Calculated properties

Compound	Space group	Functional	O K-edge XLD [Mb]	Energy of the first O K-edge peak below the conduction band minimum (BSE) [eV]
CaBi<sub>2</sub>O<sub>4</sub>	C2/m	BSE on r2SCAN	2.29	-0.3
KNaTiO<sub>3</sub>	C2/c	BSE on r2SCAN	2.51	1.2
YAlO<sub>3</sub>	Pnma	BSE on r2SCAN	1.34	0.7
orthorhombic antiperovskite Sr<sub>3</sub>SiO	-	BSE on r2SCAN	0.233	-1.6
PbZrO<sub>4</sub>	P2/c	BSE on r2SCAN	2.44	0.9
ZnMoO<sub>4</sub>	P2/c	BSE on r2SCAN	4.22	1.5
tetragonal PbTiO3	P4mm	BSE on r2SCAN	0.66	0.2
LuTa<sub>3</sub>O<sub>9</sub>	P2<sub>1</sub>/m	BSE on r2SCAN	2.04	0.8